{"compound": "Ag4Cu", "space_group": "P4/mmm", "system": "(110) face, 6.1 Å film", "method": "LDA", "work function [eV]": 4.82}
{"compound": "Ag2Cu7", "space_group": "P-31m", "system": "(11-20) face, 6.8 Å film", "method": "r²SCAN", "work function [eV]": 4.47}
{"compound": "Ba2ZnIn", "system": "(110) surface slab, about 14 Å thick, with Ca for the outermost Ba", "method": "HSE", "work function [eV]": 3.17}
{"compound": "Sc6Ga2N", "space_group": "Fm-3m", "system": "(111) face, 15.0 Å film", "method": "r2SCAN+rVV10", "work function [eV]": 3.90}
{"compound": "AgTeI", "space_group": "C2/m", "system": "(010) face, 6.3 Å film", "method": "SOGGA", "work function [eV]": 5.24}
{"compound": "Ta5Mo4", "space_group": "I4/mmm", "system": "(100) surface, 19.3 Å film", "method": "r²SCAN", "work function [eV]": 4.04}
{"compound": "In2AlSb3", "space_group": "Pmmn", "system": "(100) face, 7.5 Å film", "method": "HSE", "remark": "doubtful", "work function [eV]": 4.14}
{"compound": "HfTiMoPd", "space_group": "P4mm", "system": "(110) surface, 6.8 Å film", "method": "HSE", "work function [eV]": 4.15}
{"compound": "PbFe2SnO6", "space_group": "Pmn21", "system": "(110) face, 8.9 Å film", "method": "GGA-PBEsol", "remark": "not the ground state", "work function [eV]": 4.58}
{"compound": "Ta4SnC2P", "system": "(11-20) surface slab, about 8 Å thick (on the ordered crystal's own axes), with Ge for the outermost Sn", "method": "r²SCAN", "work function [eV]": 4.22}
{"compound": "ZrReSe4", "system": "In(Re) in a sheet, 1 in 6", "method": "HSE", "work function [eV]": 5.69}
{"compound": "NiAl2", "system": "(100) surface slab, about 13 Å thick ({111} on the underlying cubic axes)", "method": "GGA-PBEsol", "work function [eV]": 4.46}